DFT results

Task: estimate the r2SCAN+rVV10 result for ZrO$_2$ in the polar orthorhombic Pca2_1 structure with La replacing 6.25% and Si replacing 3.12% of the cations, charge-balanced by vacancies on 1.56% of the O sites (stress-free, one quasi-random Zr29La2SiO63 cell).
Answer: volume per cation 34.59 Å3 and average anion off-centering along the polar direction, relative to the fluorite sites 0.222 angstrom

Task: estimate the r2SCAN+rVV10 result for wurtzite Al0.67Sc0.33N with Mg on 8.33% of the cation sites and Ti on 8.33% of the cation sites (stress-free, one quasi-random Al24Sc16Ti4Mg4N48 cell).
Answer: volume per cation 23.55 Å3, c/a ratio 1.481 and ⟨u⟩ 0.4055

Q: What does r2SCAN+rVV10 give for cerium-doped Hf$_{0.5}$Zr$_{0.5}$O$_2$, antipolar orthorhombic phase (Pbca), dopant concentration 6.25% of cation sites (clamped to the polar phase's (001) plane at -3% biaxial strain, in its own lowest orientation, one quasi-random Hf15Zr15Ce2O64 cell)?
A: The volume per cation is 33.33 Å3 and the mean of the two in-plane normal stresses (positive in tension) is -3.8 GPa.

Q: What does r2SCAN+rVV10 give for Mg-doped polar orthorhombic HfO$_2$ (Pca2₁) with Mg on 3.12% of cation sites and charge-compensating vacancies on 1.56% of O sites ((111) film at -2% biaxial strain, one quasi-random Hf31MgO63 cell)?
A: The volume per cation is 32.39 Å3, the average anion off-centering along the polar direction, relative to the fluorite sites is 0.285 angstrom and the mean of the two in-plane normal stresses (positive in tension) is -8.1 GPa.

Task: estimate the r2SCAN+rVV10 result for t-phase ZrO$_2$ (P42/nmc) with 3.12% Ca (cation-site basis) and 1.56% compensating O vacancies (O-site basis) (clamped to the polar phase's (111) plane at +2% biaxial strain, in its own lowest orientation, one quasi-random Zr31CaO63 cell) (remark: the tetragonal cell is distorted, and is tetragonal only on average).
Answer: volume per cation 34.38 Å3 and mean of the two in-plane normal stresses (positive in tension) 3.8 GPa

Task: estimate the r2SCAN+rVV10 result for Sr-doped polar orthorhombic ZrO$_2$ (Pca2₁) with Sr on 3.12% of cation sites and charge-compensating vacancies on 1.56% of O sites ((111) film at -2% biaxial strain, one quasi-random Zr31SrO63 cell).
Answer: volume per cation 33.37 Å3, average anion off-centering along the polar direction, relative to the fluorite sites 0.298 angstrom and mean of the two in-plane normal stresses (positive in tension) -7.8 GPa

Task: estimate the r2SCAN+rVV10 result for wz-AlN:Ca,Zr with 12.5% Ca and 12.5% Zr as percentages of all cation sites (stress-free, one quasi-random Al36Ca6Zr6N48 cell, uniform polarization reversal through the layered hexagonal structure).
Answer: volume per cation site (TS) 22.26 Å3, c/a ratio at the transition state 1.280 and calculated band-gap energy (at the transition state) 1.52 eV

Q: What does r2SCAN+rVV10 give for La-doped polar orthorhombic Hf$_{0.5}$Zr$_{0.5}$O$_2$ (Pca2₁) with La on 6.25% of cation sites and charge-compensating vacancies on 1.56% of O sites ((001) film at -3% biaxial strain, one quasi-random Hf15Zr15La2O63 cell, uniform polarization reversal through the tetragonal structure) (remark: the tetragonal structure is distorted)?
A: The volume per cation site (TS) is 32.90 Å3 and the calculated band-gap energy (at the transition state) is 4.27 eV.

Q: What does r2SCAN+rVV10 give for Gd-doped polar orthorhombic Hf$_{0.5}$Zr$_{0.5}$O$_2$ (Pca2₁) with Gd on 6.25% of cation sites and charge-compensating vacancies on 1.56% of O sites ((111) film at +2% biaxial strain, one quasi-random Hf15Zr15Gd2O63 cell)?
A: The volume per cation is 34.69 Å3, the average anion off-centering along the polar direction, relative to the fluorite sites is 0.250 angstrom and the mean of the two in-plane normal stresses (positive in tension) is 6.3 GPa.

Q: What does r2SCAN+rVV10 give for t-phase HfO$_2$ (P42/nmc) with 3.12% Ca (cation-site basis) and 1.56% compensating O vacancies (O-site basis) (stress-free, one quasi-random Hf31CaO63 cell)?
A: The volume per cation is 33.08 Å3.

Task: estimate the r2SCAN+rVV10 result for orthorhombic Pca2₁ HfO$_2$ ((001) film at +1% biaxial strain, uniform polarization reversal through the tetragonal structure).
Answer: volume per cation site (TS) 33.68 Å3 and calculated band-gap energy (at the transition state) 5.28 eV

Task: estimate the r2SCAN+rVV10 result for wurtzite AlN with Sc on 41.7% of the cation sites (stress-free, one quasi-random Al28Sc20N48 cell, lowest unconstrained path found for polarization reversal in 48 formula units).
Answer: volume per cation site (TS) 22.57 Å3, c/a ratio at the transition state 1.278 and calculated band-gap energy (at the transition state) 1.77 eV

Q: What does r2SCAN+rVV10 give for wurtzite GaN alloyed with Er at 25% of the cation sites (stress-free, one quasi-random Ga36Er12N48 cell, uniform polarization reversal through the layered hexagonal structure) (remark: 4f levels left out)?
A: The volume per cation site (TS) is 24.70 Å3, the c/a ratio at the transition state is 1.366 and the calculated band-gap energy (at the transition state) is 1.49 eV.

Task: estimate the r2SCAN+rVV10 result for Ga-doped polar orthorhombic Hf$_{0.5}$Zr$_{0.5}$O$_2$ (Pca2₁) with Ga on 6.25% of cation sites and charge-compensating vacancies on 1.56% of O sites ((111) film at +2% biaxial strain, one quasi-random Hf15Zr15Ga2O63 cell, lowest unconstrained path found for polarization reversal in 32 formula units).
Answer: volume per cation site (TS) 34.06 Å3 and calculated band-gap energy (at the transition state) 4.07 eV

Task: estimate the r2SCAN+rVV10 result for wurtzite-structure Al$_{0.75}$Sc$_{0.25}$N with 6.25% anion-site occupancy by oxygen and 2.08% charge-compensating metal-site vacancies ((0001) film at -1% biaxial strain, one quasi-random Al35Sc12N45O3 cell).
Answer: volume per cation 22.23 Å3, c/a ratio 1.583, ⟨u⟩ 0.3889 and mean of the two in-plane normal stresses (positive in tension) -3.6 GPa

Task: estimate the r2SCAN+rVV10 result for polar Pca2₁ Hf$_{0.5}$Zr$_{0.5}$O$_2$ with cation-site fractions of 6.25% Gd and 6.25% Ta (stress-free, one quasi-random Hf14Zr14Gd2Ta2O64 cell, uniform polarization reversal with oxygen crossing the cation planes, through Pbcm) (remark: 4f levels left out).
Answer: volume per cation site (TS) 32.99 Å3 and calculated band-gap energy (at the transition state) 4.16 eV

Q: What does r2SCAN+rVV10 give for polar Pca2₁ Hf$_{0.5}$Zr$_{0.5}$O$_2$ with cation-site fractions of 12.5% Y and 12.5% Nb (stress-free, one quasi-random Hf12Zr12Y4Nb4O64 cell, uniform polarization reversal with the polar and spacer layers swapping roles) (remark: another path to the same state is lower)?
A: The volume per cation site (TS) is 36.16 Å3 and the calculated band-gap energy (at the transition state) is 3.96 eV.

Task: estimate the r2SCAN+rVV10 result for wurtzite Al$_{0.83}$Sc$_{0.17}$N alloyed with In at 8.33% of the cation sites (stress-free, one quasi-random Al36Sc8In4N48 cell, uniform polarization reversal through the layered hexagonal structure).
Answer: volume per cation site (TS) 21.49 Å3, c/a ratio at the transition state 1.279 and calculated band-gap energy (at the transition state) 2.67 eV

Task: estimate the r2SCAN+rVV10 result for wz-AlN:Mg,Hf with 4.17% Mg and 4.17% Hf as percentages of all cation sites (stress-free, one quasi-random Al44Mg2Hf2N48 cell).
Answer: volume per cation 21.25 Å3, c/a ratio 1.592 and ⟨u⟩ 0.3834

Task: estimate the r2SCAN+rVV10 result for Sm-doped polar orthorhombic ZrO$_2$ (Pca2₁) with Sm on 12.5% of cation sites and charge-compensating vacancies on 3.12% of O sites (stress-free, one quasi-random Zr28Sm4O62 cell) (remark: a more distorted form of the stress-free polar phase is lower).
Answer: volume per cation 35.10 Å3 and average anion off-centering along the polar direction, relative to the fluorite sites 0.233 angstrom

Task: estimate the r2SCAN+rVV10 result for Mg-doped polar orthorhombic Hf$_{0.5}$Zr$_{0.5}$O$_2$ (Pca2₁) with Mg on 3.12% of cation sites and charge-compensating vacancies on 1.56% of O sites ((111) film at +1% biaxial strain, one quasi-random Zr16Hf15MgO63 cell, uniform polarization reversal through the tetragonal structure) (remark: the tetragonal structure is distorted).
Answer: volume per cation site (TS) 33.70 Å3 and calculated band-gap energy (at the transition state) 4.57 eV

Task: estimate the r2SCAN+rVV10 result for vacancy-compensated Zn-doped Hf$_{0.5}$Zr$_{0.5}$O$_2$ in the antipolar Pbca structure, 3.12% Zn on cation sites, 1.56% V_O on O sites (stress-free, one quasi-random Zr16Hf15ZnO63 cell).
Answer: volume per cation 33.28 Å3

Task: estimate the r2SCAN+rVV10 result for Sc-substituted wurtzite AlN (41.7% of all cation sites) with substitution limited to every second c-plane cation layer (stress-free, Al28Sc20N48 cell, uniform polarization reversal through the layered hexagonal structure).
Answer: volume per cation site (TS) 22.76 Å3, c/a ratio at the transition state 1.276 and calculated band-gap energy (at the transition state) 2.64 eV

Q: What does r2SCAN+rVV10 give for silicon-doped HfO$_2$ in the polar Pca2_1 phase, Si on 6.25% of cation sites ((001) film at +1% biaxial strain, one quasi-random Hf30Si2O64 cell, lowest unconstrained path found for polarization reversal in 32 formula units) (remark: the polar phase is strongly distorted)?
A: The volume per cation site (TS) is 33.51 Å3 and the calculated band-gap energy (at the transition state) is 4.94 eV.

Task: estimate the r2SCAN+rVV10 result for wurtzite Ga0.75Sc0.25N with O on 12.5% of the anion sites and compensating vacancies on 4.17% of the cation sites (stress-free, one quasi-random Ga34Sc12N42O6 cell).
Answer: volume per cation 24.06 Å3, c/a ratio 1.573 and ⟨u⟩ 0.3910

Q: What does r2SCAN+rVV10 give for wurtzite AlN with Y on 25% of the cation sites, with the dopants filling adjacent basal planes in turn (stress-free, Al36Y12N48 cell)?
A: The volume per cation is 24.18 Å3, the c/a ratio is 1.634 and the ⟨u⟩ is 0.3777.

Task: estimate the r2SCAN+rVV10 result for polar orthorhombic (Pca21) HfO2 with Ca on 3.12% of the cation sites and compensating vacancies on 1.56% of the O sites ((001) film at -2% biaxial strain, one quasi-random Hf31CaO63 cell, uniform polarization reversal through the tetragonal structure).
Answer: volume per cation site (TS) 32.33 Å3 and calculated band-gap energy (at the transition state) 4.53 eV

Task: estimate the r2SCAN+rVV10 result for polar Pca2₁ Hf$_{0.5}$Zr$_{0.5}$O$_2$ with cation-site fractions of 12.5% La and 12.5% Ta (stress-free, one quasi-random Hf12Zr12La4Ta4O64 cell, uniform polarization reversal with oxygen crossing the cation planes, through Pbcm) (remark: the polar phase is strongly distorted).
Answer: volume per cation site (TS) 34.24 Å3 and calculated band-gap energy (at the transition state) 3.73 eV

Task: estimate the r2SCAN+rVV10 result for monoclinic ZrO$_2$, space group P21/c, with Al on 6.25% and Ta on 6.25% of cation sites (clamped to the polar phase's (001) plane at -2% biaxial strain, in its own lowest orientation, one quasi-random Zr28Al2Ta2O64 cell).
Answer: volume per cation 33.64 Å3 and mean of the two in-plane normal stresses (positive in tension) -7.2 GPa

Q: What does r2SCAN+rVV10 give for polar orthorhombic (Pca21) ZrO2 with Y on 6.25% of the cation sites and Ta on 6.25% of the cation sites ((001) film at -2% biaxial strain, one quasi-random Zr28Y2Ta2O64 cell, uniform polarization reversal with oxygen crossing the cation planes, through Pbcm)?
A: The volume per cation site (TS) is 32.81 Å3 and the calculated band-gap energy (at the transition state) is 4.09 eV.

Task: estimate the r2SCAN+rVV10 result for antipolar orthorhombic (Pbca) HfO2 with Ni on 3.12% of the cation sites and compensating vacancies on 1.56% of the O sites (stress-free, one quasi-random Hf31NiO63 cell).
Answer: volume per cation 32.88 Å3 and total spin magnetic moment per cell, from a ferromagnetic starting configuration 2 μB

Task: estimate the r2SCAN+rVV10 result for (Al,Ta)-codoped Hf$_{0.5}$Zr$_{0.5}$O$_2$ in the non-polar Pbcn phase, with Al on 6.25% and Ta on 6.25% of cation sites (stress-free, one quasi-random Hf14Zr14Al2Ta2O64 cell).
Answer: volume per cation 35.64 Å3